Within r2SCAN+rVV10, a cluster of 5 Cu atoms on adsorbate-free Si(100) in the p(2×2) buckled-dimer reconstruction (lowest-lying isomer found, unreacted with the support) (remark: this method missed its lab check; rests on an intact structure that is metastable against reacting with the surface) is found to have a binding energy per atom against isolated adatoms (positive if bound) of 0.25 eV, an energy per atom relative to the bulk metal of 0.45 eV, a binding energy per atom against free atoms (positive if bound) of 3.68 eV and an energy to split into adsorbed clusters of 3 and 2 atoms of 0.42 eV.